Simulation summary

According to G₀W₀@r²SCAN, alpha-MgLiP has a calculated direct bandgap Eg,dir (G0W0 with SOC) of 3.81 eV and a calculated Eg,dir − Eg (G0W0+SOC) of 1.07 eV.
At the G₀W₀@r²SCAN (with r²SCAN's spin-orbit coupling added) level, ordered Mg0.25Zn0.75S in P-43m shows a calculated direct bandgap Eg,dir (G0W0 with SOC) of 4.01 eV and a calculated Eg,dir − Eg (G0W0+SOC) of 0.00 eV.
At the G₀W₀@r²SCAN (with r²SCAN's spin-orbit coupling added) level, ullmannite-type IrSbSe shows a calculated direct bandgap Eg,dir (G0W0 with SOC) of 1.89 eV and a calculated Eg,dir − Eg (G0W0+SOC) of 0.25 eV.
According to G₀W₀@r²SCAN (with r²SCAN's spin-orbit coupling added), MgHfO3 in R-3 has a calculated direct bandgap Eg,dir (G0W0 with SOC) of 7.59 eV and a calculated Eg,dir − Eg (G0W0+SOC) of 0.00 eV.
According to G₀W₀@r²SCAN (with r²SCAN's spin-orbit coupling added), Bi4Sb2S9 in C2/c has a calculated direct bandgap Eg,dir (G0W0 with SOC) of 1.94 eV and a calculated Eg,dir − Eg (G0W0+SOC) of 0.25 eV.
According to G₀W₀@r²SCAN (with r²SCAN's spin-orbit coupling added), Au2InGaO4 in P-3m1 has a calculated direct bandgap Eg,dir (G0W0 with SOC) of 2.56 eV and a calculated Eg,dir − Eg (G0W0+SOC) of 1.54 eV.
According to G₀W₀@r²SCAN (with r²SCAN's spin-orbit coupling added), zinc-blende CdS has a calculated direct bandgap Eg,dir (G0W0 with SOC) of 2.32 eV and a calculated Eg,dir − Eg (G0W0+SOC) of 0.00 eV.
At the G₀W₀@r²SCAN (with r²SCAN's spin-orbit coupling added) level, YAs15O24 in Pm shows a calculated direct bandgap Eg,dir (G0W0 with SOC) of 4.55 eV and a calculated Eg,dir − Eg (G0W0+SOC) of 0.05 eV.